Computed values

Co_Ge in zinc-blende GeSi (ordered approximant, net defect charge -1 e, e-ph scattering omitted) was studied in r2SCAN + T-matrix and Boltzmann transport (remark: this method missed its lab check on dopants that give free carriers; rough, as its electronic state depends on the k-points; the real, disordered material conducts heat much less well; rough, as its distortion may be an artifact of one k-point), where its defect concentration giving ΔκL/κL,0 = −10% at 300 K equals 9.9e+17 cm⁻³ and its defect concentration giving ΔκL/κL,0 = −50% at 300 K equals 2.2e+19 cm⁻³.

The reaction O-H* + Mo(C6H6)2 → O-Mo(C6H6)(C6H6·H)* at a full inhibitor layer of acetic acid (bound by AcOH + OH* → C2H3O2* + H2O; 3.4 per nm²), less one molecule per cell, on amorphous SiO2 with 4.1 OH per nm² (1.45 nm² cell, gas at 10 Pa) was studied in transition-state theory on r2SCAN+rVV10 (remark: not checked against measurements; an unconfirmed saddle; one patch of a glass that a learned potential made; the slab has a lower form; with estimated vibrations), where its log10 of the pre-exponential factor for the reaction from the adsorbed state in s⁻¹ at 250 °C equals 12.0 and its log10 of the rate constant from the adsorbed state in s⁻¹ at 250 °C equals -3.7.

the aqueous cleavage of the Ga-N bond of [Ga(OH)3-NH2]⁻ (a cluster model of GaN in an alkali) by F⁻ (1 M etchant, 3 more waters treated explicitly, bond from the metal to the incoming group forms first) was studied in B3LYP-D4/C-PCM (remark: this method missed its lab check; continuum solvation is poor at so high a charge; the metal has fewer neighbors than in many solids, so may react far more easily than its film; the metal may hold too few waters; ωB97M-V's barriers on metals are below measured ones), where its Gibbs free energy rise ΔG (25 °C, between the two barrier-defining points of ωB97M-V) equals 39.8 kJ mol⁻¹.

Within HSE06 + transition-state theory with r2SCAN prefactors, oxygen vacancy in amorphous In–Ga–Zn–O (In:Ga:Zn = 1:3:2) (number of atoms: 168, sample index: 2) (remark: a learned potential made the glass; not checked against measurements) is found to have an Ea of defect diffusion in charge state +2, 100–400 °C of 1.96 eV and a log10 of the diffusion pre-exponential factor D0 in cm²/s, charge state +2, 100 to 400 °C of -0.8.